{"formula": "Zn3Ga2Se6", "sg": "R3, no. 146", "xc": "r2SCAN", "square root of the per-axis mean-square displacement (MSD) of Zn at 0 K [Å]": 0.049, "square root of the per-axis mean-square displacement (MSD) of Ga at 0 K [Å]": 0.044, "square root of the per-axis mean-square displacement (MSD) of Se at 0 K [Å]": 0.043}
{"formula": "Y2CoIn8", "sg": "P4/mmm, no. 123", "xc": "r2SCAN", "square root of the per-axis mean-square displacement (MSD) of Y at 0 K [Å]": 0.040, "square root of the per-axis mean-square displacement (MSD) of Co at 0 K [Å]": 0.044, "square root of the per-axis mean-square displacement (MSD) of In at 0 K [Å]": 0.041}
{"formula": "MgTiF6", "sg": "R-3", "xc": "r2SCAN", "square root of the per-axis mean-square displacement (MSD) of Mg at 0 K [Å]": 0.051, "square root of the per-axis mean-square displacement (MSD) of Ti at 0 K [Å]": 0.040, "square root of the per-axis mean-square displacement (MSD) of F at 0 K [Å]": 0.066}
{"formula": "ZrNi4P2", "sg": "P4_2/mnm, no. 136", "xc": "r2SCAN", "square root of the per-axis mean-square displacement (MSD) of Zr at 0 K [Å]": 0.036, "square root of the per-axis mean-square displacement (MSD) of Ni at 0 K [Å]": 0.040, "square root of the per-axis mean-square displacement (MSD) of P at 0 K [Å]": 0.044}
{"formula": "ReTeS", "sg": "F-43m, no. 216", "xc": "r2SCAN", "square root of the per-axis mean-square displacement (MSD) of Re at 0 K [Å]": 0.026, "square root of the per-axis mean-square displacement (MSD) of Te at 0 K [Å]": 0.033, "square root of the per-axis mean-square displacement (MSD) of S at 0 K [Å]": 0.044}
{"formula": "Y2O2(SeO4)", "sg": "I4_1/acd, no. 142", "xc": "r2SCAN", "square root of the per-axis mean-square displacement (MSD) of Y at 0 K [Å]": 0.035, "square root of the per-axis mean-square displacement (MSD) of Se at 0 K [Å]": 0.034, "square root of the per-axis mean-square displacement (MSD) of O at 0 K [Å]": 0.057}
{"formula": "SnNbS2", "sg": "P6_3/mmc, no. 194", "xc": "r2SCAN", "square root of the per-axis mean-square displacement (MSD) of Sn at 0 K [Å]": 0.049, "square root of the per-axis mean-square displacement (MSD) of Nb at 0 K [Å]": 0.033, "square root of the per-axis mean-square displacement (MSD) of S at 0 K [Å]": 0.046}
{"formula": "Zn3Ti2O7", "sg": "Cmc2_1, no. 36", "xc": "r2SCAN", "square root of the per-axis mean-square displacement (MSD) of Zn at 0 K [Å]": 0.044, "square root of the per-axis mean-square displacement (MSD) of Ti at 0 K [Å]": 0.041, "square root of the per-axis mean-square displacement (MSD) of O at 0 K [Å]": 0.055}
{"formula": "SrPt2O6", "sg": "P-31m", "xc": "r2SCAN", "square root of the per-axis mean-square displacement (MSD) of Sr at 0 K [Å]": 0.043, "square root of the per-axis mean-square displacement (MSD) of Pt at 0 K [Å]": 0.028, "square root of the per-axis mean-square displacement (MSD) of O at 0 K [Å]": 0.057}
{"formula": "ZnSeO3", "sg": "P21/c", "xc": "r2SCAN", "square root of the per-axis mean-square displacement (MSD) of Zn at 0 K [Å]": 0.045, "square root of the per-axis mean-square displacement (MSD) of Se at 0 K [Å]": 0.040, "square root of the per-axis mean-square displacement (MSD) of O at 0 K [Å]": 0.063}
{"formula": "MgZnSnSe4", "sg": "I-4", "xc": "r²SCAN+rVV10", "square root of the per-axis mean-square displacement (MSD) of Mg at 0 K [Å]": 0.061, "square root of the per-axis mean-square displacement (MSD) of Zn at 0 K [Å]": 0.051, "square root of the per-axis mean-square displacement (MSD) of Sn at 0 K [Å]": 0.039, "square root of the per-axis mean-square displacement (MSD) of Se at 0 K [Å]": 0.046}
{"formula": "SrBe3O4", "sg": "P-62c, no. 190", "xc": "r2SCAN", "square root of the per-axis mean-square displacement (MSD) of Sr at 0 K [Å]": 0.039, "square root of the per-axis mean-square displacement (MSD) of Be at 0 K [Å]": 0.057, "square root of the per-axis mean-square displacement (MSD) of O at 0 K [Å]": 0.055}
{"formula": "Ba7Ti(BO3)6", "sg": "R-3", "xc": "r2SCAN", "square root of the per-axis mean-square displacement (MSD) of Ba at 0 K [Å]": 0.039, "square root of the per-axis mean-square displacement (MSD) of Ti at 0 K [Å]": 0.039, "square root of the per-axis mean-square displacement (MSD) of B at 0 K [Å]": 0.055, "square root of the per-axis mean-square displacement (MSD) of O at 0 K [Å]": 0.063}
{"formula": "CuCrHfS4", "sg": "Cm, no. 8", "xc": "r2SCAN", "square root of the per-axis mean-square displacement (MSD) of Cu at 0 K [Å]": 0.053, "square root of the per-axis mean-square displacement (MSD) of Cr at 0 K [Å]": 0.043, "square root of the per-axis mean-square displacement (MSD) of Hf at 0 K [Å]": 0.035, "square root of the per-axis mean-square displacement (MSD) of S at 0 K [Å]": 0.048}
{"formula": "MgAs2Te4", "sg": "R-3m, no. 166", "xc": "r²SCAN+rVV10", "square root of the per-axis mean-square displacement (MSD) of Mg at 0 K [Å]": 0.064, "square root of the per-axis mean-square displacement (MSD) of As at 0 K [Å]": 0.050, "square root of the per-axis mean-square displacement (MSD) of Te at 0 K [Å]": 0.040}
{"formula": "tolbachite (CuCl2)", "sg": "C2/m", "xc": "r²SCAN+rVV10", "square root of the per-axis mean-square displacement (MSD) of Cu at 0 K [Å]": 0.052, "square root of the per-axis mean-square displacement (MSD) of Cl at 0 K [Å]": 0.059}
{"formula": "EuBi2S4", "sg": "Pnma", "xc": "r2SCAN", "square root of the per-axis mean-square displacement (MSD) of Eu at 0 K [Å]": 0.041, "square root of the per-axis mean-square displacement (MSD) of Bi at 0 K [Å]": 0.038, "square root of the per-axis mean-square displacement (MSD) of S at 0 K [Å]": 0.056}
{"formula": "Na3Ba2B6O12F", "sg": "P6_3/m, no. 176", "xc": "r2SCAN", "square root of the per-axis mean-square displacement (MSD) of Na at 0 K [Å]": 0.066, "square root of the per-axis mean-square displacement (MSD) of Ba at 0 K [Å]": 0.039, "square root of the per-axis mean-square displacement (MSD) of B at 0 K [Å]": 0.057, "square root of the per-axis mean-square displacement (MSD) of O at 0 K [Å]": 0.064, "square root of the per-axis mean-square displacement (MSD) of F at 0 K [Å]": 0.067}
{"formula": "KScS2", "sg": "R-3m, no. 166", "xc": "r2SCAN", "square root of the per-axis mean-square displacement (MSD) of K at 0 K [Å]": 0.059, "square root of the per-axis mean-square displacement (MSD) of Sc at 0 K [Å]": 0.047, "square root of the per-axis mean-square displacement (MSD) of S at 0 K [Å]": 0.051}
{"formula": "Na4BiPu3S8", "sg": "R-3m", "xc": "r2SCAN", "square root of the per-axis mean-square displacement (MSD) of Na at 0 K [Å]": 0.074, "square root of the per-axis mean-square displacement (MSD) of Bi at 0 K [Å]": 0.035, "square root of the per-axis mean-square displacement (MSD) of Pu at 0 K [Å]": 0.032, "square root of the per-axis mean-square displacement (MSD) of S at 0 K [Å]": 0.054}
{"formula": "chalcopyrite In0.5Ga0.5As", "xc": "r²SCAN+rVV10", "square root of the per-axis mean-square displacement (MSD) of In at 0 K [Å]": 0.041, "square root of the per-axis mean-square displacement (MSD) of Ga at 0 K [Å]": 0.044, "square root of the per-axis mean-square displacement (MSD) of As at 0 K [Å]": 0.041}
{"formula": "BaRh2P2", "sg": "I4/mmm, no. 139", "xc": "r2SCAN", "square root of the per-axis mean-square displacement (MSD) of Ba at 0 K [Å]": 0.041, "square root of the per-axis mean-square displacement (MSD) of Rh at 0 K [Å]": 0.035, "square root of the per-axis mean-square displacement (MSD) of P at 0 K [Å]": 0.048}
{"formula": "Ti2(SO4)3", "sg": "P-1", "xc": "r²SCAN+U", "square root of the per-axis mean-square displacement (MSD) of Ti at 0 K [Å]": 0.042, "square root of the per-axis mean-square displacement (MSD) of S at 0 K [Å]": 0.042, "square root of the per-axis mean-square displacement (MSD) of O at 0 K [Å]": 0.065}
{"formula": "β-CsBiS2", "xc": "r²SCAN+rVV10", "square root of the per-axis mean-square displacement (MSD) of Cs at 0 K [Å]": 0.051, "square root of the per-axis mean-square displacement (MSD) of Bi at 0 K [Å]": 0.040, "square root of the per-axis mean-square displacement (MSD) of S at 0 K [Å]": 0.065}
{"formula": "CaMnSbO6", "sg": "P-31c, no. 163", "xc": "r²SCAN+U", "square root of the per-axis mean-square displacement (MSD) of Ca at 0 K [Å]": 0.050, "square root of the per-axis mean-square displacement (MSD) of Mn at 0 K [Å]": 0.040, "square root of the per-axis mean-square displacement (MSD) of Sb at 0 K [Å]": 0.034, "square root of the per-axis mean-square displacement (MSD) of O at 0 K [Å]": 0.058}
{"formula": "LiLaS2", "sg": "P2_1/c, no. 14", "xc": "r2SCAN", "square root of the per-axis mean-square displacement (MSD) of Li at 0 K [Å]": 0.097, "square root of the per-axis mean-square displacement (MSD) of La at 0 K [Å]": 0.036, "square root of the per-axis mean-square displacement (MSD) of S at 0 K [Å]": 0.054}
{"formula": "SrRuVO6", "sg": "P3, no. 143", "xc": "r2SCAN", "square root of the per-axis mean-square displacement (MSD) of Sr at 0 K [Å]": 0.043, "square root of the per-axis mean-square displacement (MSD) of Ru at 0 K [Å]": 0.034, "square root of the per-axis mean-square displacement (MSD) of V at 0 K [Å]": 0.041, "square root of the per-axis mean-square displacement (MSD) of O at 0 K [Å]": 0.059}
{"formula": "Ca2Ru2O7", "sg": "Ima2, no. 46", "xc": "r2SCAN", "square root of the per-axis mean-square displacement (MSD) of Ca at 0 K [Å]": 0.054, "square root of the per-axis mean-square displacement (MSD) of Ru at 0 K [Å]": 0.030, "square root of the per-axis mean-square displacement (MSD) of O at 0 K [Å]": 0.058}
{"formula": "BaYAgTe2S", "sg": "Cmcm, no. 63", "xc": "r²SCAN+rVV10", "square root of the per-axis mean-square displacement (MSD) of Ag at 0 K [Å]": 0.047, "square root of the per-axis mean-square displacement (MSD) of Ba at 0 K [Å]": 0.041, "square root of the per-axis mean-square displacement (MSD) of Y at 0 K [Å]": 0.042, "square root of the per-axis mean-square displacement (MSD) of Te at 0 K [Å]": 0.039, "square root of the per-axis mean-square displacement (MSD) of S at 0 K [Å]": 0.054}
{"formula": "Cu3Mg2SbO6", "sg": "R-3c", "xc": "r2SCAN", "square root of the per-axis mean-square displacement (MSD) of Cu at 0 K [Å]": 0.049, "square root of the per-axis mean-square displacement (MSD) of Mg at 0 K [Å]": 0.050, "square root of the per-axis mean-square displacement (MSD) of Sb at 0 K [Å]": 0.029, "square root of the per-axis mean-square displacement (MSD) of O at 0 K [Å]": 0.051}
{"formula": "K3MnCrO8", "sg": "R3m", "xc": "r2SCAN", "square root of the per-axis mean-square displacement (MSD) of K at 0 K [Å]": 0.065, "square root of the per-axis mean-square displacement (MSD) of Mn at 0 K [Å]": 0.047, "square root of the per-axis mean-square displacement (MSD) of Cr at 0 K [Å]": 0.045, "square root of the per-axis mean-square displacement (MSD) of O at 0 K [Å]": 0.076}
{"formula": "CuCoPtS4", "sg": "Imma, no. 74", "xc": "r2SCAN", "square root of the per-axis mean-square displacement (MSD) of Cu at 0 K [Å]": 0.047, "square root of the per-axis mean-square displacement (MSD) of Co at 0 K [Å]": 0.036, "square root of the per-axis mean-square displacement (MSD) of Pt at 0 K [Å]": 0.027, "square root of the per-axis mean-square displacement (MSD) of S at 0 K [Å]": 0.044}